DFT results

With PBE, we obtain for AlB2P2Sb (space group No. 156) a lattice constant a of 3.618 Å, a lattice constant c of 9.010 Å, a density of 3.777 g/cm³, a mean distance to the nearest neighbour of 2.136 Å and a shortest distance between two atoms of 1.968 Å.